DFT results

Within HSE12s+SOC, the Au$_\text{V}$ defect in D022 Al$_{3}$V (x_Au = 20%) is found to have a density of states within about 0.4 eV of the Fermi level of 0.265 states/eV per atom.

The Cu$_\text{Au}$ defect in AuPd$_{3}$Te$_{8}$ (C2/m) (1/4 substitution) was studied in r²SCAN, where its density of states within about 0.4 eV of the Fermi level equals 0.473 states/eV per atom.

Within HSE, alpha-CW is found to have a density of states within about 0.4 eV of the Fermi level of 0.097 states/eV per atom.

The neutral V$_\text{O}$ defect (site 1 of 2) in LiO$_{3}$Ru (C2/m) (30-site supercell) was studied in optB88-vdW, where its density of states within about 0.4 eV of the Fermi level equals 0.540 states/eV per atom.

Within LDA, Ru substituting for Co (site 6 of 8) in Co4Ni2Cu (P3m1) (12.5% Ru) is found to have a density of states within about 0.4 eV of the Fermi level of 1.159 states/eV per atom, a spin polarisation near the Fermi level of -39.83 % and a largest spin moment on one atom of 1.597 μB.

Within r²SCAN+D3(BJ)-ATM, Nb$_{2}$Pd (P4/nmm) is found to have a density of states within about 0.4 eV of the Fermi level of 0.782 states/eV per atom.

MgO$_{4}$Ti$_{2}$ (I4$_{1}$/amd) was studied in optPBE-vdW, where its density of states within about 0.4 eV of the Fermi level equals 0.611 states/eV per atom, its spin polarisation near the Fermi level equals 19.12 % and its largest spin moment on one atom equals 0.335 μB.

Within r²SCAN-L, the neutral Pd$_\text{La}$ defect in Ga$_{4}$IrLa$_{2}$Pd$_{3}$ (P$\bar{4}$m2) (30-site supercell) is found to have a density of states within about 0.4 eV of the Fermi level of 0.570 states/eV per atom.

Within r²SCAN+SOC, Pb substituting for Ag (next to 8 Ag, 3 Mg and 1 Y) in MgYAg6 (C2/m) (4.17% Pb) is found to have a density of states within about 0.4 eV of the Fermi level of 0.353 states/eV per atom.

Within HSE, Zn substituting for Mg in CaMgIn (I4/mmm) (1 in 10) is found to have a density of states within about 0.4 eV of the Fermi level of 0.502 states/eV per atom.

The neutral V$_\text{Cu}$ defect in Al$_{9}$Cu$_{2}$Ir (P4/mmm) (48-site supercell) was studied in GGA-PBEsol, where its density of states within about 0.4 eV of the Fermi level equals 0.339 states/eV per atom.

Within vdW-DF3-opt1, the neutral H$_\text{i}$ defect in Au$_{11}$PtSr (P$\bar{1}$) (26-site supercell) is found to have a density of states within about 0.4 eV of the Fermi level of 0.267 states/eV per atom.

Within GGA-PBEsol, the neutral In$_\text{i}$ defect in Ca$_{2}$CoIn$_{8}$ (P4/mmm) (33-site supercell) is found to have a density of states within about 0.4 eV of the Fermi level of 0.488 states/eV per atom.

Al$_{2}$C$_{3}$Nb$_{2}$ (C2/m) was studied in r²SCAN, where its density of states within about 0.4 eV of the Fermi level equals 0.343 states/eV per atom, its shear modulus (Hill average) equals 83.14 GPa, its Young's modulus (Hill average) equals 218.4 GPa, its Poisson's ratio (Hill average) equals 0.314, its longitudinal speed of sound in a polycrystal equals 7.397 km/s and its transverse speed of sound in a polycrystal equals 3.854 km/s.

LiSr4Fe3O12 (Im-3m) was studied in OFR2, where its density of states within about 0.4 eV of the Fermi level equals 0.324 states/eV per atom and its largest spin moment on one atom equals 2.403 μB.

Within r²SCAN+rVV10+SOC, Hf$_{3}$NTi (Amm2) is found to have a density of states within about 0.4 eV of the Fermi level of 0.630 states/eV per atom.

Within r²SCAN, the Si$_\text{As}$ defect in As$_{2}$Ir$_{2}$Sr (I4/mmm) (1/10 substitution) is found to have a density of states within about 0.4 eV of the Fermi level of 0.382 states/eV per atom.

Ag$_{3}$CuGa$_{8}$V$_{2}$Zr$_{2}$ (Fmm2) was studied in r²SCAN (remark: doubtful: the cells may be in different spin or electronic states, so their differences needn't come from the stated change), where its density of states within about 0.4 eV of the Fermi level equals 0.551 states/eV per atom and its energy of mixing from ZrVCu2Ga4 and ZrVAg2Ga4 in the P4mm structure equals 15.24 meV/atom.

Within GGA-PBEsol, the Bi$_\text{P}$ defect (4-fold site) in Co$_{2}$P$_{2}$Th (P4/nmm) (1/12 substitution) is found to have a density of states within about 0.4 eV of the Fermi level of 0.457 states/eV per atom, a spin polarisation near the Fermi level of -0.01 %, a net spin moment of the cell of 3.531 μB and a largest spin moment on one atom of 0.718 μB.

Within HSE, a neutral Ca-on-La antisite in CaLaPt4Sn2 (P-6m2) (32-atom cell) is found to have a density of states within about 0.4 eV of the Fermi level of 0.405 states/eV per atom.

Within GGA-PBEsol, the Pb$_\text{Bi}$ defect (4-fold site) in Ba$_{2}$Bi$_{3}$Pd$_{4}$Sb (C222) (1/9 substitution) is found to have a density of states within about 0.4 eV of the Fermi level of 0.525 states/eV per atom.

Within LDA, CuO (P4$_{2}$/mmc) is found to have a density of states within about 0.4 eV of the Fermi level of 0.575 states/eV per atom.

Al$_{2}$CTi$_{6}$ (Fm$\bar{3}$m) was studied in mBEEF, where its density of states within about 0.4 eV of the Fermi level equals 0.935 states/eV per atom, its spin polarisation near the Fermi level equals -16.45 % and its largest spin moment on one atom equals 0.267 μB.

PdNi3Au3In3 (P3m1) was studied in GGA-PBEsol, where its density of states within about 0.4 eV of the Fermi level equals 0.535 states/eV per atom.

Within r²SCAN+D4, the Ba$_\text{Rb}$ defect in F$_{6}$MgNaRb$_{2}$ (I4/mmm) (1/6 substitution) is found to have a density of states within about 0.4 eV of the Fermi level of 1.316 states/eV per atom.

Within HISS, the neutral Rh$_\text{Al}$ defect (8-fold site) in Al$_{4}$NiRh$_{3}$ (P4/mmm) (32-site supercell) is found to have a density of states within about 0.4 eV of the Fermi level of 0.308 states/eV per atom.

BaRh$_{2}$Sb (R$\bar{3}$m) was studied in HSE, where its density of states within about 0.4 eV of the Fermi level equals 0.310 states/eV per atom.

Within r²SCAN+SOC, CMo$_{2}$ (Pbcn) is found to have a density of states within about 0.4 eV of the Fermi level of 0.549 states/eV per atom.

The Ti$_\text{Ca}$ defect (17-fold site) in CaSi$_{3}$ (I4/mmm) (1/16 substitution) was studied in vdW-DF3-opt1, where its density of states within about 0.4 eV of the Fermi level equals 0.368 states/eV per atom.

Within LDA, the P$_\text{Se}$ defect (site 2 of 2) in AsBiSc$_{4}$Se$_{2}$ (P2/m) (1/8 substitution) is found to have a density of states within about 0.4 eV of the Fermi level of 0.446 states/eV per atom.

The neutral B$_\text{i}$ defect in Ga$_{2}$NTi$_{6}$ (P4/mmm) (36-site supercell) was studied in HSE12s, where its density of states within about 0.4 eV of the Fermi level equals 0.662 states/eV per atom.

The In$_\text{Bi}$ defect in AsBi$_{2}$Zr$_{6}$ (P31m) (1/6 substitution) was studied in GGA-PBEsol, where its density of states within about 0.4 eV of the Fermi level equals 0.743 states/eV per atom.